Simulation summary

According to HSE06 on r2SCAN geometries, a Ga atom (bonded to 4 O; 2.59 Å from the defect) at an O vacancy (charge +2; the missing O was bonded to 2 Ga and 1 Zn; nearest metals Ga at 2.2 Å, Zn at 2.3 Å, Ga at 2.6 Å, Zn at 3.0 Å and Ga at 3.3 Å) in low-density a-InGaZnO4 model with ρ = 5.24 g·cm⁻³ (remark: such values missed their lab check; a learned potential made the glass; the structure isn't a minimum in HSE06; includes a lasting rearrangement of the glass) has a ⁷¹Ga QCC (C_Q) of 35.7 MHz.